DFT results

1. Ru solute at the Σ5(210)[001] STGB in fcc Cu, one solute atom per 0.86 nm²: RPBE (remark: the same calculation in r2SCAN missed its lab check) segregation energy at the most stable site, relative to a substitutional site in bulk Cu (negative = favorable segregation) 0.03 eV